DFT results

At the r2SCAN on HSE06 geometries level, a Si–vacancy defect pair (Si$_{\mathrm{Al}}$–V$_{\mathrm{O}}$) in alpha-Al$_2$O$_3$ (charge -2, spin 1/2, about C1 symmetry) shows a net spin on all the Al atoms of 0.10 electrons, a net spin on all the O atoms of 0.30 electrons and a net spin on all the Si atoms of 0.60 electrons.